DFT results

According to PBEsol, the band of the Si-C stretch of CH3 bonded to Si (one mode per cell) at the reacting site after the step O-H* + HfCl4 → O-HfCl3* + HCl on α-cristobalite SiO2(101) with 2.4 OSiMe3 and 2.4 OH per nm² (1.6 nm² cell) (remark: not checked against measurements; one of several forms of this termination; the product may have lower forms; less sure, as it couples to atoms that were held; rough, from few k-points) has an infrared intensity (per cell, summed over both in-plane directions) of 18 km/mol.

According to PBEsol, the band of the antisymmetric Si-C stretch of CH3 bonded to Si (mixed with the rock of CH3 bonded to Si; 2 modes per cell) at the reacting site after the step Si-H* + SiMe3(NMe2) → Si-SiMe3* + HNMe2 on H–Si(111) (one Si–H bond per surface Si) (simulation cell of 1.2 nm²) (remark: not checked against measurements; the product may have lower forms; rough, from few k-points) has an infrared intensity (per cell, summed over both in-plane directions) of 10 km/mol.

According to PBEsol, the band of the Ga-O stretch of OH bonded to Ga (the lower in wavenumber of 2 such; one mode per cell) at the reacting site after the step O-H* + O-AlMe2* → (O)2AlMe* + CH4 (earlier: AlMe3 monomer binds at O-H and loses Me as CH4) on amorphous InGaZnO4 slab bearing 6.9 OH per square nanometer of surface (simulation cell of 1.2 nm²) (remark: not checked against measurements; one small patch, and a learned potential made the glass; another conformer than in r2SCAN+rVV10; the product may have lower forms; rough, from few k-points) has an infrared intensity (per cell, summed over both in-plane directions) of 120 km/mol.

At the PBEsol level, the band of the C-H stretch of CH bonded to two C and Ru (5 modes per cell) at the reacting site after the step O-H* + RuCp2 → O-Ru(C5H5)* + CpH on (-111) facet of monoclinic HfO2 hydroxylated to 2.3 terminal and 2.3 bridging OH sites per nm² (simulation cell of 1.3 nm²) (remark: not checked against measurements; the product may have lower forms) shows an infrared intensity (per cell, field normal to the surface) of 6.2 km/mol.